Relaxed structures from a DFT study of interstitial H near the interface of amorphous HfO2 on amorphous SiO2

They can include metastable forms and reference structures, such as a clean host or a free molecule. Learned potentials proposed many of the starting structures, and made any amorphous part.

A periodic cell (HHf40O150Si35, charge +1), relaxed in r2SCAN:
226
Lattice="11 0 0 0 11 0 0 0 24.3671" pbc="T T T"
O 7.027 3.703 0.044
Hf 8.039 7.375 0.143
Si 7.986 2.388 0.164
Hf 3.31 10.79 0.216
O 1.192 3.284 0.556
O 0.796 8.736 0.555
O 7.023 1.278 0.922
Hf 4.329 7.627 0.896
O 9.303 2.82 1.053
Hf 10.597 4.639 1.146
O 6.247 8.034 1.206
O 1.624 0.287 1.266
O 9.043 8.724 1.409
Hf 10.814 10.394 1.356
O 8.713 5.84 1.465
Hf 7.272 10.114 1.487
O 3.976 0.921 1.859
O 3.444 9.307 1.864
O 9.024 0.166 1.978
Hf 2.22 2.128 2.065
O 0.645 5.9 2.287
O 4.167 3.403 2.504
O 3.442 6.732 2.469
Hf 5.653 1.98 2.679
O 0.177 1.464 2.923
O 5.832 10.822 2.918
O 7.378 3.036 2.956
O 0.205 9.153 3
Hf 9.245 1.912 3.093
O 9.817 4.149 3.217
Hf 7.898 4.99 3.18
Hf 1.631 7.652 3.219
O 7.548 9.169 3.309
O 1.545 3.511 3.404
Hf 9.34 8.305 3.425
Hf 3.72 10.484 3.49
O 5.976 5.526 3.603
Hf 4.003 5.104 3.654
O 2.551 1.042 3.919
Hf 0.387 5.013 4.332
O 8.338 6.682 4.312
O 8.188 0.622 4.359
O 10.918 7.123 4.423
O 2.755 8.788 4.461
O 5.378 1.72 4.621
O 2.195 6.01 4.592
Hf 6.671 10.144 4.843
Hf 1.124 2.011 4.984
O 9.998 2.361 5.172
O 4.681 10.213 5.212
O 3.891 3.911 5.312
O 9.289 9.105 5.33
O 7.631 4.438 5.426
O 6.156 8.212 5.434
O 4.494 6.318 5.562
O 0.292 0.193 5.667
Hf 6.558 6.259 5.653
O 1.282 3.901 5.823
O 10.178 5.313 6.036
Hf 9.212 0.367 6.072
Hf 4.135 8.398 6.114
Hf 9.844 7.321 6.244
Hf 4.469 2.229 6.322
O 2.443 1.665 6.609
Hf 9.063 3.647 6.557
Hf 2.774 5.183 6.572
O 7.311 10.673 6.695
O 8.042 6.797 7.052
O 0.492 8.069 7.127
O 8.394 1.853 7.162
Hf 0.849 10.111 7.205
O 2.795 9.736 7.324
O 4.898 0.591 7.519
O 3.202 7.039 7.47
O 5.937 2.914 7.587
O 9.832 10.342 7.762
O 3.44 3.72 7.938
O 5.098 8.784 7.881
O 0.036 3.054 8.033
O 1.273 5.534 8.004
O 5.83 5.785 8.097
Hf 6.781 1.002 8.215
Hf 1.86 2.268 8.488
O 8.813 4.259 8.493
O 0.939 0.466 8.691
Hf 1.692 7.435 8.779
Hf 4.023 10.372 8.922
Hf 7.797 6.054 8.951
Hf 5.134 4.031 9.226
Hf 10.847 4.654 9.215
O 9.817 6.54 9.175
Hf 4.904 7.399 9.304
O 3.363 1.312 9.503
O 8.449 1.121 9.649
O 0.44 8.958 9.6
O 6.094 10.483 9.576
O 3.193 8.528 9.658
Hf 10.132 10.824 9.726
O 6.936 7.635 9.782
O 3.787 5.828 9.941
O 5.989 2.227 10.05
O 6.892 4.645 10.196
O 1.423 3.582 10.299
Hf 8.017 2.933 10.549
O 1.074 6.27 10.459
O 9.083 9.299 10.658
Hf 10.403 7.674 10.839
O 9.871 3.741 10.9
Hf 7.067 9.387 10.938
O 4.018 3.677 11.021
O 10.858 0.951 11.136
O 5.129 8.362 11.293
O 3.906 10.623 11.277
Hf 4.243 1.699 11.374
Hf 2.602 5.089 11.416
O 8.912 6.608 11.764
Hf 0.301 2.655 11.902
Si 4.175 9.33 12.194
O 7.292 10.864 12.203
O 2.404 1.919 12.332
O 7.902 2.421 12.412
O 0.363 7.736 12.538
O 5.456 1.614 12.922
O 7.256 8.193 12.915
Si 7.016 1.209 13.044
O 1.034 4.387 13.043
O 3.514 5.943 13.031
O 2.881 8.723 12.975
Si 8.352 6.986 13.203
O 5.159 9.727 13.467
Si 1.904 1.484 13.836
O 0.365 1.917 13.788
O 7.655 5.779 14.026
Si 0.029 7.569 14.089
Si 6.221 8.702 14.102
O 2.14 10.927 14.096
O 9.419 7.667 14.221
Si 4.442 6.058 14.306
Si 2.233 9.37 14.32
O 9.692 4.251 14.435
O 5.434 7.324 14.44
Si 0.303 4.609 14.516
O 7.473 0.96 14.58
O 5.043 4.626 14.685
O 0.523 6.198 14.782
O 0.827 8.773 14.813
O 2.846 2.26 14.883
Si 8.377 4.867 15.169
O 7.12 9.396 15.242
O 3.227 9.042 15.604
Si 7.709 10.867 15.72
O 7.243 3.86 15.79
O 3.605 6.445 15.826
H 3.292 7.406 15.782
O 0.786 3.904 15.898
Si 5.637 3.866 15.999
O 5.027 2.396 16.247
O 9.253 10.886 16.226
Si 3.469 1.966 16.337
O 8.888 5.779 16.405
O 3.247 0.427 16.737
O 0.377 1.389 16.822
O 6.849 0.248 17.03
Si 3.396 9.874 17.015
Si 0.977 2.887 17.145
O 4.989 4.712 17.258
Si 10.07 0.616 17.429
O 2.583 2.809 17.397
Si 4.411 6.199 17.355
O 5.69 7.147 17.46
O 4.858 9.634 17.582
Si 9.032 5.765 18.01
O 2.395 9.186 18.073
Si 6.198 10.307 18.144
O 9.208 1.756 18.216
O 3.288 6.663 18.39
O 0.271 3.359 18.528
O 10.405 6.476 18.466
O 7.117 9.036 18.544
O 8.836 4.273 18.56
O 10.437 10.538 18.581
O 7.889 6.582 18.749
Si 6.626 7.516 18.749
Si 9.752 3.052 19.035
Si 2.662 7.994 19.148
O 5.934 0.187 19.453
O 1.296 7.572 19.802
Si 10.745 7.197 19.878
O 5.863 7.2 20.128
Si 9.908 10.175 20.079
O 9.919 8.562 20.175
O 3.663 8.509 20.312
O 8.413 10.725 20.36
Si 7.004 0.466 20.629
O 9.642 2.88 20.648
O 7.194 2.055 20.735
O 10.497 6.153 21.094
Si 4.707 7.609 21.181
O 10.881 10.886 21.166
Si 8.317 2.841 21.593
O 3.895 6.315 21.703
O 7.755 4.31 21.946
O 6.33 10.935 21.984
O 5.419 8.479 22.353
Si 0.405 0.343 22.623
O 0.963 1.885 22.581
O 5.175 4.256 22.649
O 1.018 7.534 22.612
Si 10.654 6.596 22.654
O 2.566 4.136 22.766
Si 3.847 5.164 22.872
O 1.715 10.305 22.942
O 8.511 2.049 23.013
Si 6.15 9.757 23.041
Si 6.672 4.643 23.12
O 9.403 7.468 23.118
Si 1.948 2.818 23.496
O 6.788 6.172 23.538
Si 1.584 8.703 23.539
O 10.77 5.358 23.698
O 10.425 0.041 23.841
O 3.182 8.645 23.838
O 7.528 9.386 23.803
O 3.085 1.813 24.074
O 3.914 5.944 24.277
O 5.274 10.317 24.297

A periodic cell (HHf40O150Si35, charge +1), relaxed in HSE06:
226
Lattice="11 0 0 0 11 0 0 0 24.3671" pbc="T T T"
O 7.038 3.685 0.102
Hf 8.031 7.366 0.114
Si 7.996 2.37 0.184
Hf 3.297 10.759 0.237
O 0.777 8.696 0.476
O 1.184 3.285 0.57
O 7.043 1.248 0.934
Hf 4.329 7.603 0.901
O 9.315 2.807 1.065
Hf 10.599 4.651 1.122
O 6.242 8.036 1.21
O 1.595 0.248 1.289
Hf 10.807 10.308 1.28
O 8.726 5.829 1.45
O 9.035 8.708 1.387
Hf 7.277 10.089 1.478
O 3.971 0.88 1.877
O 3.428 9.275 1.876
O 9.066 0.137 1.968
Hf 2.219 2.105 2.066
O 0.647 5.888 2.291
O 4.191 3.366 2.503
O 3.444 6.705 2.484
Hf 5.66 1.944 2.684
O 5.835 10.789 2.916
O 0.215 1.54 2.967
O 7.391 2.993 2.963
O 0.213 9.09 2.952
Hf 9.266 1.885 3.078
Hf 7.896 4.95 3.146
O 9.824 4.139 3.208
Hf 1.652 7.623 3.24
O 7.564 9.152 3.299
O 1.63 3.538 3.412
Hf 9.347 8.275 3.406
Hf 3.716 10.461 3.501
O 5.964 5.482 3.591
Hf 3.974 5.05 3.655
O 2.559 1.025 3.929
O 8.2 0.589 4.348
Hf 0.393 4.995 4.317
O 8.321 6.654 4.269
O 10.915 7.098 4.425
O 2.745 8.775 4.488
O 5.365 1.679 4.622
O 2.195 5.995 4.612
Hf 6.677 10.117 4.829
Hf 1.122 2.002 4.971
O 9.986 2.339 5.174
O 4.687 10.175 5.211
O 3.898 3.892 5.337
O 9.295 9.06 5.312
O 7.63 4.415 5.391
O 6.158 8.195 5.442
O 0.28 0.181 5.635
Hf 6.552 6.24 5.58
O 4.493 6.304 5.565
O 1.274 3.885 5.819
O 10.172 5.286 6.022
Hf 9.204 0.357 6.068
Hf 4.14 8.374 6.136
Hf 9.836 7.29 6.228
Hf 4.445 2.183 6.321
Hf 9.052 3.625 6.52
O 2.427 1.628 6.61
Hf 2.764 5.153 6.587
O 7.313 10.651 6.682
O 8.03 6.724 7.023
O 8.373 1.838 7.147
O 0.475 8.037 7.135
Hf 0.852 10.08 7.148
O 2.791 9.694 7.338
O 4.882 0.548 7.544
O 3.2 7.004 7.503
O 5.91 2.871 7.574
O 9.851 10.306 7.729
O 3.412 3.667 7.945
O 5.084 8.753 7.919
O 0.031 3.018 8.028
O 1.254 5.513 8.018
O 5.781 5.741 8.137
Hf 6.767 0.975 8.2
Hf 1.838 2.221 8.498
O 8.788 4.198 8.479
O 0.946 0.4 8.658
Hf 1.657 7.402 8.802
Hf 7.766 5.972 8.906
Hf 4.003 10.322 8.943
Hf 5.106 3.976 9.232
Hf 10.83 4.612 9.222
O 9.747 6.467 9.239
Hf 4.838 7.328 9.311
O 3.334 1.247 9.537
O 8.439 1.049 9.621
O 0.39 8.896 9.623
O 6.123 10.458 9.612
O 6.928 7.601 9.74
O 3.165 8.489 9.673
Hf 10.161 10.754 9.702
O 5.996 2.182 10.022
O 3.74 5.779 9.961
O 6.884 4.595 10.182
O 1.379 3.51 10.288
Hf 8.025 2.887 10.459
O 1.016 6.235 10.483
O 9.052 9.285 10.67
Hf 7.062 9.245 10.823
O 9.851 3.692 10.868
Hf 10.372 7.618 10.903
O 3.994 3.604 10.98
O 10.861 0.894 11.097
O 5.153 8.326 11.29
O 3.955 10.563 11.309
Hf 4.191 1.649 11.397
Hf 2.542 4.997 11.428
Hf 0.253 2.593 11.916
O 8.892 6.644 11.905
Si 4.216 9.266 12.248
O 8.016 2.29 12.316
O 2.387 1.911 12.368
O 0.315 7.869 12.572
O 7.309 10.717 12.629
O 5.515 1.616 12.877
O 7.279 8.274 12.933
O 0.933 4.33 12.976
O 2.922 8.668 12.999
Si 7.057 1.323 13.137
O 3.331 5.693 13.071
Si 8.332 7.056 13.342
O 5.171 9.719 13.521
Si 6.746 9.585 13.726
O 0.332 1.885 13.796
Si 1.865 1.434 13.868
O 2.006 10.858 13.971
Si 0.011 7.612 14.123
O 7.665 5.857 14.173
O 9.614 4.153 14.324
O 5.179 7.136 14.326
O 9.407 7.8 14.303
Si 2.269 9.34 14.343
Si 0.21 4.575 14.449
Si 4.184 5.85 14.418
O 7.48 1.273 14.695
O 4.989 4.464 14.661
O 0.391 6.159 14.66
O 2.827 2.144 14.932
H 4.817 7.854 14.857
O 0.916 8.684 14.906
Si 8.383 4.799 15.182
O 7.38 9.764 15.168
O 3.346 9.257 15.536
Si 7.897 0.186 15.814
O 0.734 3.928 15.836
O 7.216 3.86 15.818
O 3.384 6.157 15.823
Si 5.602 3.875 16.043
O 9.458 0.221 16.171
Si 3.426 1.999 16.426
O 4.996 2.396 16.353
O 9.14 5.517 16.406
O 3.086 0.518 16.948
O 0.506 1.541 16.993
Si 3.471 9.963 16.981
O 7.166 0.368 17.219
Si 1.003 3.084 17.183
O 5.076 4.808 17.275
Si 4.149 6.147 17.26
O 5.017 9.979 17.31
O 2.61 3.029 17.379
Si 10.175 0.796 17.511
O 5.205 7.364 17.498
Si 8.926 5.799 17.97
O 2.605 9.107 18.021
O 7.54 6.532 18.144
Si 6.28 10.405 18.148
O 9.309 1.93 18.289
O 3.057 6.439 18.421
O 0.27 3.627 18.534
O 10.144 6.702 18.488
Si 6.396 7.515 18.59
O 6.995 9.016 18.553
O 10.404 10.61 18.585
O 8.795 4.436 18.807
Si 9.797 3.232 19.123
Si 2.645 7.883 19.078
O 5.935 0.235 19.475
O 1.2 7.722 19.701
Si 10.672 7.312 19.875
O 5.921 7.106 20.085
Si 9.895 10.258 20.089
O 3.666 8.351 20.255
O 9.869 8.661 20.268
O 8.408 10.808 20.36
Si 6.996 0.522 20.651
O 9.693 2.949 20.726
O 7.21 2.105 20.775
O 10.491 6.208 21.055
Si 4.755 7.528 21.123
O 10.904 10.964 21.142
Si 8.345 2.871 21.629
O 3.972 6.25 21.721
O 7.776 4.326 22.019
O 6.338 10.957 21.999
O 5.434 8.471 22.271
Si 0.437 0.351 22.603
O 1.001 1.884 22.594
Si 10.671 6.595 22.622
O 1.041 7.522 22.558
O 5.187 4.19 22.719
O 2.589 4.114 22.791
Si 3.877 5.128 22.896
O 1.735 10.296 22.922
O 8.52 2.054 23.038
Si 6.132 9.739 23.003
O 9.416 7.441 23.121
Si 6.673 4.615 23.175
Si 1.958 2.816 23.525
Si 1.603 8.685 23.485
O 6.753 6.147 23.588
O 10.8 5.36 23.672
O 10.442 0.028 23.801
O 3.184 8.625 23.846
O 7.501 9.36 23.789
O 3.064 1.808 24.154
O 3.915 5.922 24.294
O 5.246 10.288 24.259

A periodic cell (HHf40O150Si35, charge +1), relaxed in HSE06:
226
Lattice="11 0 0 0 11 0 0 0 24.3671" pbc="T T T"
O 7.023 3.683 0.047
Si 7.972 2.366 0.174
Hf 8.034 7.345 0.156
Hf 3.322 10.781 0.217
O 1.195 3.26 0.564
O 0.791 8.761 0.562
O 7.009 1.261 0.927
Hf 4.319 7.614 0.9
O 9.291 2.8 1.053
Hf 10.588 4.619 1.152
O 6.237 8.01 1.198
O 1.652 0.276 1.264
O 9.012 8.705 1.413
Hf 10.83 10.424 1.397
O 8.718 5.819 1.487
Hf 7.265 10.088 1.488
O 3.987 0.912 1.863
O 3.471 9.303 1.858
O 9.002 0.143 1.981
Hf 2.225 2.106 2.075
O 0.654 5.859 2.293
O 4.159 3.396 2.533
O 3.442 6.717 2.472
Hf 5.647 1.968 2.7
O 0.152 1.373 2.888
O 5.835 10.811 2.929
O 7.375 3.02 2.966
O 0.199 9.126 2.994
Hf 9.239 1.884 3.099
O 9.82 4.117 3.216
Hf 7.909 4.967 3.222
Hf 1.629 7.627 3.233
O 7.535 9.152 3.314
O 1.498 3.442 3.417
Hf 9.331 8.298 3.424
Hf 3.727 10.466 3.495
O 5.995 5.522 3.633
Hf 4.027 5.107 3.68
O 2.538 1.013 3.913
Hf 0.398 4.98 4.329
O 8.351 6.679 4.329
O 8.192 0.604 4.37
O 10.925 7.103 4.407
O 2.765 8.768 4.452
O 5.359 1.703 4.633
O 2.202 5.98 4.589
Hf 6.673 10.128 4.854
Hf 1.133 1.977 5.008
O 10.013 2.333 5.167
O 4.683 10.189 5.215
O 3.904 3.907 5.329
O 9.296 9.095 5.325
O 7.662 4.438 5.432
O 6.16 8.199 5.463
O 4.5 6.31 5.569
O 0.298 0.175 5.708
Hf 6.569 6.253 5.685
O 1.296 3.882 5.825
O 10.197 5.299 6.022
Hf 9.214 0.349 6.087
Hf 4.136 8.387 6.134
Hf 9.856 7.306 6.221
Hf 4.474 2.224 6.347
O 2.452 1.655 6.62
Hf 9.097 3.63 6.569
Hf 2.775 5.168 6.584
O 7.314 10.672 6.699
O 8.076 6.793 7.062
O 0.48 8.056 7.136
O 8.402 1.846 7.164
Hf 0.835 10.095 7.258
O 2.784 9.713 7.365
O 4.905 0.582 7.543
O 3.192 7.027 7.461
O 5.942 2.9 7.603
O 9.824 10.344 7.788
O 3.452 3.704 7.943
O 5.096 8.768 7.898
O 0.046 3.061 8.029
O 1.279 5.534 8.025
O 5.859 5.786 8.092
Hf 6.79 0.994 8.233
Hf 1.865 2.264 8.503
O 8.84 4.274 8.478
O 0.919 0.48 8.715
Hf 1.706 7.437 8.787
Hf 4.042 10.353 8.947
Hf 7.82 6.048 8.953
Hf 5.144 4.025 9.246
Hf 10.857 4.655 9.229
O 9.82 6.519 9.266
Hf 4.932 7.386 9.332
O 3.355 1.291 9.527
O 0.457 8.96 9.594
O 6.12 10.464 9.591
O 8.457 1.131 9.661
O 3.22 8.499 9.677
O 6.959 7.617 9.811
Hf 10.129 10.834 9.756
O 3.844 5.796 9.937
O 5.996 2.222 10.063
O 6.912 4.636 10.191
O 1.429 3.571 10.286
O 1.113 6.296 10.491
Hf 8.006 2.92 10.583
O 9.101 9.29 10.669
O 9.873 3.722 10.891
Hf 10.448 7.691 10.896
O 4.018 3.656 11.032
Hf 7.086 9.371 10.971
O 10.861 0.938 11.18
O 5.157 8.353 11.31
O 3.931 10.604 11.284
Hf 4.227 1.685 11.405
Hf 2.636 5.101 11.447
Hf 0.316 2.666 11.876
O 9.006 6.638 11.885
Si 4.213 9.325 12.218
O 7.355 10.868 12.201
O 2.418 1.896 12.402
O 7.888 2.425 12.442
O 0.388 7.868 12.602
O 5.468 1.575 12.925
O 1.089 4.392 12.961
O 3.543 5.962 13.014
O 7.288 8.19 12.974
O 2.946 8.744 13.035
Si 7.027 1.188 13.053
Si 8.423 7.035 13.306
O 5.236 9.741 13.445
Si 1.81 1.398 13.848
O 0.36 2.078 13.818
O 1.631 10.817 13.837
O 7.73 5.836 14.134
Si 0.077 7.554 14.14
Si 6.227 8.689 14.136
O 9.681 4.148 14.272
O 9.474 7.755 14.312
Si 2.188 9.409 14.312
Si 0.286 4.518 14.415
Si 4.367 6.094 14.373
O 5.409 7.353 14.51
O 7.477 0.932 14.595
O 5.087 4.66 14.632
O 0.447 6.1 14.683
O 2.821 1.839 15.012
O 0.992 8.577 14.982
Si 8.445 4.77 15.124
O 7.124 9.388 15.293
O 3.253 9.629 15.512
Si 7.756 10.851 15.727
O 7.261 3.834 15.756
O 0.747 3.871 15.83
O 3.504 6.343 15.765
Si 5.656 3.933 15.96
O 9.305 10.905 16.222
O 4.991 2.493 16.266
O 9.155 5.489 16.386
Si 3.471 1.991 16.469
O 0.418 1.406 16.879
Si 3.384 10.031 17.042
O 6.956 0.232 17.085
Si 0.951 2.946 17.125
O 5.122 4.846 17.237
Si 4.166 6.137 17.212
O 3.361 0.6 17.285
H 5.11 8.345 17.324
Si 10.091 0.642 17.443
O 2.559 2.987 17.355
O 4.931 9.648 17.418
O 5.354 7.329 17.524
Si 9.008 5.692 17.963
O 2.497 9.098 17.994
O 9.219 1.796 18.197
O 7.646 6.47 18.241
Si 6.23 10.319 18.155
O 3.111 6.486 18.365
O 0.222 3.439 18.493
O 10.231 6.563 18.521
O 7.005 8.964 18.599
O 10.43 10.566 18.607
O 8.787 4.309 18.736
Si 6.545 7.435 18.745
Si 9.74 3.067 19.064
Si 2.629 7.89 19.076
O 5.89 0.177 19.448
O 1.231 7.655 19.754
Si 10.692 7.243 19.907
Si 9.882 10.207 20.098
O 5.933 7.021 20.153
O 3.732 8.356 20.172
O 9.864 8.598 20.222
O 8.371 10.74 20.303
Si 6.97 0.467 20.627
O 7.165 2.047 20.745
O 9.64 2.819 20.667
O 10.505 6.178 21.107
Si 4.728 7.515 21.147
O 10.831 10.908 21.2
Si 8.307 2.812 21.605
O 3.889 6.264 21.697
O 7.758 4.283 21.953
O 6.318 10.899 21.968
O 5.413 8.455 22.273
Si 0.401 0.344 22.646
O 0.972 1.877 22.585
O 1.016 7.536 22.628
O 5.179 4.23 22.655
Si 10.662 6.592 22.677
O 2.57 4.113 22.778
Si 3.851 5.131 22.884
O 1.706 10.297 22.933
O 8.484 2.02 23.02
Si 6.142 9.71 23.014
Si 6.674 4.619 23.125
O 9.403 7.445 23.138
Si 1.953 2.799 23.509
O 6.791 6.147 23.53
Si 1.576 8.71 23.551
O 10.78 5.348 23.707
O 3.173 8.64 23.842
O 7.51 9.338 23.782
O 10.439 0.058 23.875
O 3.094 1.799 24.075
O 3.919 5.933 24.27
O 5.269 10.275 24.262

A periodic cell (HHf40O150Si35, net moment 1 μB), relaxed in HSE06:
226
Lattice="11 0 0 0 11 0 0 0 24.3671" pbc="T T T"
O 7.022 3.687 0.066
Si 7.981 2.376 0.184
Hf 8.029 7.358 0.155
Hf 3.328 10.774 0.216
O 1.194 3.275 0.558
O 0.811 8.758 0.579
O 7.016 1.266 0.927
Hf 4.325 7.604 0.89
O 9.294 2.809 1.074
Hf 10.583 4.622 1.149
O 6.235 8.027 1.201
O 1.658 0.275 1.274
O 9.017 8.715 1.404
Hf 10.832 10.428 1.397
O 8.714 5.837 1.504
Hf 7.26 10.092 1.476
O 3.487 9.306 1.848
O 3.994 0.91 1.863
O 9.002 0.145 1.974
Hf 2.237 2.113 2.06
O 0.651 5.861 2.285
O 4.155 3.395 2.526
O 3.437 6.716 2.464
Hf 5.646 1.967 2.7
O 0.144 1.365 2.896
O 5.836 10.809 2.926
O 7.37 3.021 2.975
O 0.19 9.127 2.996
Hf 9.229 1.88 3.101
O 9.813 4.12 3.22
Hf 7.903 4.971 3.232
Hf 1.617 7.624 3.219
O 7.527 9.139 3.298
O 1.49 3.442 3.401
Hf 9.323 8.289 3.411
Hf 3.725 10.466 3.487
O 5.985 5.516 3.637
Hf 4.016 5.106 3.677
O 2.537 1.014 3.905
Hf 0.388 4.977 4.322
O 8.346 6.676 4.34
O 8.175 0.592 4.361
O 10.914 7.097 4.394
O 2.756 8.766 4.435
O 5.339 1.699 4.626
O 2.191 5.977 4.58
Hf 6.668 10.103 4.846
Hf 1.116 1.963 4.989
O 9.996 2.319 5.161
O 4.678 10.178 5.206
O 3.887 3.896 5.319
O 9.274 9.091 5.309
O 7.655 4.435 5.438
O 6.142 8.179 5.455
O 4.48 6.297 5.564
O 0.281 0.162 5.702
Hf 6.547 6.234 5.706
O 1.279 3.871 5.809
O 10.184 5.293 6.017
Hf 9.196 0.339 6.079
Hf 4.115 8.378 6.125
Hf 9.83 7.296 6.206
Hf 4.447 2.208 6.34
O 2.425 1.644 6.609
Hf 9.093 3.615 6.573
Hf 2.755 5.154 6.577
O 7.295 10.657 6.689
O 8.373 1.836 7.147
O 8.059 6.797 7.062
O 0.458 8.04 7.117
O 2.764 9.709 7.348
Hf 0.813 10.079 7.255
O 3.152 7.021 7.435
O 4.881 0.565 7.535
O 5.917 2.886 7.585
O 9.795 10.324 7.77
O 3.428 3.684 7.928
O 5.072 8.747 7.888
O 0.011 3.056 8.001
O 1.262 5.51 8.018
O 5.845 5.778 8.059
Hf 6.762 0.976 8.228
Hf 1.832 2.247 8.496
O 8.807 4.261 8.476
O 0.877 0.475 8.701
Hf 1.675 7.416 8.775
Hf 4.024 10.334 8.946
Hf 7.797 6.048 8.95
Hf 5.12 4.009 9.228
Hf 10.829 4.639 9.224
O 9.8 6.504 9.246
Hf 4.906 7.371 9.331
O 3.323 1.265 9.51
O 8.435 1.131 9.635
O 0.429 8.946 9.565
O 6.086 10.449 9.597
O 3.187 8.48 9.654
Hf 10.082 10.82 9.742
O 6.933 7.608 9.804
O 3.817 5.775 9.909
O 5.974 2.211 10.036
O 6.877 4.635 10.176
O 1.393 3.539 10.264
O 1.08 6.275 10.478
Hf 7.979 2.922 10.559
O 9.062 9.27 10.645
O 9.849 3.705 10.875
Hf 10.419 7.685 10.882
O 3.992 3.628 10.993
Hf 7.051 9.351 11.012
O 10.827 0.909 11.161
O 5.114 8.329 11.285
O 3.887 10.577 11.28
Hf 4.197 1.66 11.392
Hf 2.599 5.062 11.423
Hf 0.278 2.632 11.88
O 8.987 6.635 11.873
O 7.382 10.903 12.148
Si 4.196 9.303 12.221
O 2.384 1.9 12.368
O 7.86 2.454 12.42
O 0.373 7.91 12.566
O 5.456 1.556 12.888
O 1.033 4.367 12.943
Si 7.024 1.197 13.029
O 3.481 5.888 12.985
O 7.274 8.204 12.957
O 2.961 8.711 13.075
Si 8.399 7.047 13.294
O 5.268 9.741 13.389
Si 1.817 1.422 13.844
O 0.326 2 13.79
O 1.783 10.837 13.895
O 7.723 5.845 14.127
Si 0.063 7.597 14.107
Si 6.195 8.669 14.177
O 9.655 4.162 14.272
Si 4.342 6.025 14.332
O 5.428 7.24 14.29
O 9.463 7.771 14.281
Si 0.252 4.559 14.401
Si 2.236 9.392 14.367
O 7.485 0.946 14.559
O 5.041 4.58 14.59
O 0.443 6.138 14.632
O 2.801 2.009 14.957
O 0.96 8.622 14.959
Si 8.41 4.772 15.13
O 7.261 9.382 15.2
H 5.193 8.901 15.65
O 3.276 9.52 15.593
O 7.224 3.825 15.733
O 3.531 6.353 15.717
Si 7.755 10.867 15.705
O 0.723 3.911 15.803
Si 5.609 3.907 15.953
O 9.287 10.962 16.239
O 4.957 2.457 16.283
Si 3.409 2.024 16.448
O 9.113 5.487 16.395
O 0.366 1.483 16.871
O 6.877 0.232 17.003
Si 0.921 3.009 17.118
Si 3.327 10.032 17.12
O 3.125 0.613 17.161
O 5.075 4.827 17.194
Si 4.24 6.224 17.175
O 2.526 3.035 17.352
O 5.387 7.333 17.437
Si 10.068 0.697 17.458
O 4.797 9.81 17.661
Si 8.971 5.736 17.973
O 2.364 9.132 18.038
O 9.193 1.833 18.237
Si 6.19 10.373 18.157
O 3.131 6.532 18.311
O 7.687 6.593 18.277
O 0.184 3.513 18.476
O 10.256 6.54 18.508
Si 6.475 7.529 18.617
O 7.019 9.05 18.572
O 10.438 10.615 18.606
O 8.735 4.351 18.755
Si 9.715 3.128 19.069
Si 2.622 7.893 19.059
O 5.993 0.304 19.438
O 1.257 7.566 19.783
Si 10.705 7.227 19.89
O 5.913 7.114 20.076
Si 9.922 10.217 20.093
O 3.674 8.386 20.199
O 9.915 8.609 20.198
O 8.436 10.772 20.374
Si 7.031 0.509 20.641
O 9.675 2.888 20.683
O 7.215 2.09 20.798
O 10.475 6.182 21.11
Si 4.734 7.546 21.096
O 10.898 10.899 21.193
Si 8.356 2.859 21.633
O 3.934 6.271 21.682
O 7.796 4.324 22.001
O 6.345 10.921 21.963
O 5.412 8.47 22.259
Si 0.429 0.343 22.644
O 0.996 1.877 22.589
O 1.006 7.535 22.642
O 5.194 4.225 22.659
Si 10.646 6.598 22.669
O 2.587 4.118 22.767
Si 3.87 5.143 22.86
O 8.537 2.056 23.045
Si 6.144 9.721 22.989
O 1.731 10.298 22.956
Si 6.679 4.627 23.144
O 9.396 7.456 23.142
Si 1.966 2.813 23.508
O 6.769 6.152 23.571
Si 1.583 8.702 23.559
O 10.76 5.355 23.707
O 3.18 8.627 23.846
O 7.504 9.344 23.781
O 10.46 0.054 23.87
O 3.094 1.816 24.107
O 5.271 10.295 24.241
O 3.919 5.927 24.26
